Calculated properties

With HISS, we obtain for N on O's site near the interface of amorphous SiO2 on amorphous InGaZnO4 (model 2) (d_int = 6.4 Å (in a-InGaZnO4, from interface #1)) (remark: one site in one model; a metastable level in HSE06; includes a wider rearrangement of the stack; an unsure charge correction; the same calculation in HSE06 missed its lab check) a thermodynamic transition level ε(+3/+2) relative to the valence band maximum of amorphous InGaZnO4 of 1.99 eV.